According to PBEsol, B4 Co2 Mn1 (Immm) (spins up-down-up-down) has a volume of 7.5 A^3/atom.
According to EAM (force field), AgCu (P4/mmm) has a volume of 14.6 A^3/atom.
At the r2SCAN level, Cd2 Se1 Sn2 Te3 (I4/mmm) shows a volume of 28.8 A^3/atom.
According to PET-OMat-S (machine-learned potential), Co2 Pt1 Rh5 (I4/mmm) has a volume of 13.6 A^3/atom.
At the SevenNet-l3i5 (machine-learned potential) level, cubic Mn₃Ga (Fm3̄m) (at 3 GPa) shows a volume of 11.6 A^3/atom.
According to r2SCAN, RbMg4Sb3 (P4/mmm) has a volume of 31.3 A^3/atom.
At the BEEF-vdW level, Se3 Sn4 Ta4 Te1 (I4mm) shows a volume of 24.7 A^3/atom.
At the PET-OMAD-S (machine-learned potential) level, Bi1 Cs2 I6 In1 (Fm3̄m) (+1.5% biaxial strain in the (111) plane) shows a volume of 47.5 A^3/atom.